First-principles data

Na2Li2MoO4 in C2/m | r²SCAN | net magnetic moment μ 0.22 μB per atom
MnHg3Se4 in P-43m, AFM stacking of FM (111) layers | HSE | net magnetic moment μ 0.00 μB per atom
CaScMn2Ge2 in P-3m1, collinear up-up-down state | WC | net magnetic moment μ 0.37 μB per atom
Pb2CuWO6 in Fm-3m | r²SCAN | net magnetic moment μ 0.10 μB per atom
Fe5CoPd2Ni2 in P4/mmm, -2% biaxial strain in the (001) plane | HSE (remark: doubtful: the cell isn't fully relaxed) | net magnetic moment μ 2.07 μB per atom
CoNi7B4 in Amm2 | r²SCAN | net magnetic moment μ 0.12 μB per atom
La6IrO12 in R-3, +3% equibiaxial strain in (0001) | GGA-PBEsol | net magnetic moment μ 0.16 μB per atom
Ti3RuCoCu in I4/mmm, +1.5% equibiaxial strain in (001) | TASK | net magnetic moment μ 0.03 μB per atom
Cr3Se4 in P-1 | GGA-PBEsol | net magnetic moment μ 0.00 μB per atom
Mn2P2O7 in P21/c | r²SCAN0 | net magnetic moment μ 0.91 μB per atom
ZrVS2Se2 in P-6m2, cell parameters taken from MoVS2Se2 | r²SCAN+D3(BJ) | net magnetic moment μ 0.15 μB per atom
U2BiN2 in I4/mmm | WC | net magnetic moment μ 0.61 μB per atom
MnFe4Co2Ni in I4/mmm | r²SCAN | net magnetic moment μ 2.37 μB per atom
CsNiO2 in Cmcm, FM spin arrangement | PBEsol+SOC | net magnetic moment μ 0.25 μB per atom
CsRuO3 in P21/c | optB86b-vdW (remark: not the ground state; doubtful) | net magnetic moment μ 0.05 μB per atom
MnCuZn6 in P4/mmm, +1% equibiaxial strain in (001) | GGA-PBEsol | net magnetic moment μ 0.38 μB per atom
FeCo5Al4 in P4/mmm, at 20 GPa | r²SCAN | net magnetic moment μ 0.55 μB per atom
Co3CuNi4 in Cm, +1.5% equibiaxial strain in (001) | HSE (remark: doubtful: the cells may be in different spin or electronic states, so their differences needn't come from the stated change) | net magnetic moment μ 1.15 μB per atom
Fe4ZnGa in C2/m, collinear up-up-down state | GGA-PBEsol | net magnetic moment μ 0.52 μB per atom
FeNiAu2 in P4mm | PBEsol+SOC | net magnetic moment μ 0.86 μB per atom
O in P42/mnm, P = 3 GPa | LDA+SOC | net magnetic moment μ 1.00 μB per atom
Cs2KCoF6 in Fm-3m | GGA-PBEsol | net magnetic moment μ 0.40 μB per atom
Ba2FeTaO6 in P4/mmm, cell parameters taken from Sr2FeTaO6 | TPSS | net magnetic moment μ 0.39 μB per atom
CoAg6Al in P4/mmm, on the lattice of CoPt6Al | GGA-PBEsol | net magnetic moment μ 0.00 μB per atom